DFT results

Crystal & Symmetry & System & Functional & Remark & Result \\
\hline
the second intermediate in the aqueous cleavage of the Si-N bond of Si(NHSiH3)2(NH2)-NHSiH3 (a cluster model of silicon nitride) by HF with H3O⁺ & - & 3 further explicit waters, etchant at 1 mol/L, its parts already together, associative path; at this point: adduct & B3LYP-D4/C-PCM & - & Si-N distance (bond to the leaving group) 1.865 Å; Si-F distance (new bond) 1.729 Å; angle between the new bond and the bond to the leaving group 88 degrees \\
thermal ALD of Rh on Rh(111) from RhCp(CO)2, then O3, then H2 & - & doses: 10 Pa for 2 s then 100 Pa for 10 s then 100 Pa for 10 s, with 5 s purges & a mean-field microkinetic model on r2SCAN+rVV10//rev-vdW-DF2 (worse than guessing on published processes) & this model missed its lab check; the model has no sink for the precursor's carbon, so any that stays limits growth; no sign that the precursor is stable; the slab's lower magnetic state isn't used & highest temperature of the ALD window (scanned from 50 to 400 °C) 400 °C \\
alpha-Al2O3 & R-3c & In on Al's site, neutral, 1e20 defects/cm³, averaged over directions & HSE06 (partly with r2SCAN force constants) + T-matrix and Boltzmann transport & the same calculation in r2SCAN missed its lab check & lattice thermal conductivity at 300 K (free paths limited by boundaries to 20 nm) 10.9 W/(m K); lattice thermal conductivity at 300 K (free paths limited by boundaries to 100 nm) 16.5 W/(m K); lattice thermal conductivity at 300 K (free paths limited by boundaries to 1000 nm) 23.3 W/(m K) \\
Y,Ta co-doped antipolar orthorhombic Pbca ZrO$_{2}$ with 6.25% Y and 6.25% Ta on the cation sites & - & Zr$_{28}$Y$_{2}$Ta$_{2}$O$_{64}$ SQS supercell, one configuration, matched to the polar phase's (001) plane at 0% biaxial strain, own lowest-energy orientation & r2SCAN meta-GGA & not checked against measurements & energy relative to the polar Pca21 film -8.9 meV per formula unit \\
amorphous SiO$_{2}$ surface model (OH coverage = 4.1 nm⁻²) & - & band of the O-H stretch of weakly hydrogen-bonded OH bonded to Si (3 modes per cell) at the reacting site after the step O-H* + HfCl4 → O-HfCl3* + HCl, 1.5 nm² surface cell & rev-vdW-DF2 & such values missed their lab check in r2SCAN+rVV10; one small patch, and a learned potential made the glass; the product may have lower forms & harmonic wavenumber (intensity-weighted mean) 3604 cm-1 \\
splitting of surface-bound SiCl into adsorbed chlorine and silicon atoms on Mo(111) & - & - & r2SCAN+rVV10//rev-vdW-DF2 & not checked against measurements & reaction energy (each species adsorbed separately) -1.49 eV \\
monoclinic HfO$_{2}$ & - & complex of a substitutional F impurity at the O site and a substitutional N impurity at the O site (F$_{\mathrm{O}}$–N$_{\mathrm{O}}$), ground-state configuration in each charge state & r2SCAN meta-GGA & not checked against measurements & relaxation volume (charge 0) 2.2 Å³; slope of the formation energy with tensile biaxial strain in the (001) plane (charge 0) -34 meV/%; slope of the formation energy with tensile strain under uniaxial stress along [100] (charge 0) -26 meV/% \\
H/Si(110) & - & neutral Sb atom on Si's site, cell area 1.25 nm² & r2SCAN+rVV10 & - & mean length of the Sb atom's bonds to the host (in the top atomic layer) 2.58 Å; mean length of the Sb atom's bonds to the host (in the second atomic layer) 2.58 Å; mean length of the Sb atom's bonds to the host (in the third atomic layer) 2.57 Å; mean length of the Sb atom's bonds to the host (in the fourth atomic layer) 2.57 Å; mean length of the Sb atom's bonds to the host (in the sixth atomic layer) 2.57 Å; mean length of the Sb atom's bonds to the host (in the top atomic layer, without that site's H) 2.59 Å \\
polar dissociation of an isolated Si$_{2}$H$_{4}$ molecule to Si$_{2}$H$_{3}$⁺ and H⁻ by electron impact & - & parent molecule: disilene & r2SCAN-D4//ωB97X-D3(BJ) & not checked against measurements & thermochemical threshold energy at 0 K 10.32 eV \\
a-In–Ga–Zn–O with cation ratio In:Ga:Zn = 2:1:2 & - & O atom (bonded to 3 In and 1 Ga; 3.69 Å from the defect) at interstitial H (charge +1; as a hydroxyl; nearest metals In at 2.6 Å, Zn at 2.7 Å, In at 2.7 Å, In at 2.7 Å and In at 2.8 Å) & r2SCAN meta-GGA & not checked against measurements; a learned potential made the glass; without the cell's charged background, about 0.2 eV higher per unit of positive charge; with the core hole its sign may differ & initial-state O 1s binding-energy shift (relative to its element's mean in the defect-free film) -0.02 eV; initial-state O 1s binding-energy shift (relative to the same atom without the defect) 0.10 eV \\
F adlayer on the Ni(111) surface & - & supercell area of 0.85 nm² & optB88-vdW//rev-vdW-DF2 & not checked against measurements & mean formation energy per adsorbate (16.5 per nm², against F2(g)) -2.40 eV; mean formation energy per adsorbate (18.9 per nm², against F2(g)) -2.25 eV \\
Dy-substituted polar orthorhombic Hf$_{0.5}$Zr$_{0.5}$O$_{2}$ with Dy on 18.8% of cation sites and 4.69% of the O sites vacant to compensate it & - & at zero stress, single quasirandom Hf$_{13}$Zr$_{13}$Dy$_{6}$O$_{61}$ supercell without domain walls, tensor axes: 1 long axis, 3 along P (P = 0 in fluorite) & DFT-LDA & not checked against measurements; the polar phase is strongly distorted; a more distorted form of the stress-free polar phase is lower & elastic constant C44 59 GPa; elastic constant C55 60 GPa; elastic constant C66 80 GPa \\
reaction HCl + Y(OH)$_{2}$(OYF$_{2}$(H$_{2}$O))(H$_{2}$O) → YF$_{2}$Cl(H$_{2}$O) + Y(OH)$_{3}$(H$_{2}$O) in water & - & purely implicit solvation in pure water, undissociated molecules at 1 M & PBE0-D3(BJ)/SMD//B3LYP-D4 & checked against only a few measurements & Gibbs energy of reaction at 25 °C -33.0 kJ/mol \\
a-In–Ga–Zn–O with cation ratio In:Ga:Zn = 3:2:1 & - & O atom (bonded to 3 In and 1 Ga; 3.43 Å from the defect) at interstitial H (charge +1; as a hydroxyl; nearest metals Zn at 2.4 Å, Ga at 2.5 Å, In at 2.6 Å, In at 2.9 Å and Ga at 3.0 Å) & r2SCAN meta-GGA & not checked against measurements; a learned potential made the glass; without the cell's charged background, about 0.2 eV higher per unit of positive charge; with the core hole its sign may differ & initial-state O 1s binding-energy shift (relative to its element's mean in the defect-free film) 0.37 eV; initial-state O 1s binding-energy shift (relative to the same atom without the defect) 0.06 eV \\
gas-phase reaction GaMe2(CH2SiMe3) → GaMe2 + CH2SiMe3 & - & - & a collision-limit estimate on PBE0-D3(BJ) & not checked against measurements & log10 of an upper bound on the high-pressure rate constant in s⁻¹ (200 °C) -15.1; log10 of an upper bound on the high-pressure rate constant in s⁻¹ (300 °C) -9.0; log10 of an upper bound on the high-pressure rate constant in s⁻¹ (400 °C) -4.8 \\
the second transition state in the aqueous cleavage of the Hf-O bond of Hf(OH)3-OZr(OH)3 (a cluster model of doped or mixed HfO2) by H2O2 (keeping its O-O bond) & - & 3 further explicit waters, etchant at 1 mol/L, a path on which the metal first binds the new group; at this point: H transfer & B3LYP-D4/C-PCM & - & Hf-O distance (bond to the leaving group) 2.180 Å; magnitude of the imaginary frequency 460 cm-1 \\